First-principles data

Q: What does r²SCAN give for sulfur substituting for carbon (S<sub>C</sub>) in alpha-lanthanum carbide (substituted fraction x = 1/16)?
A: The ΔE<sub>sub</sub> is -0.71 eV.

Task: estimate the PBEsol result for cadmium substituting for bismuth (Cd<sub>Bi</sub>) in a sheet of BiSnSbSe<sub>4</sub> (substituted fraction x = 1/4).
Answer: ΔE<sub>sub</sub> 0.33 eV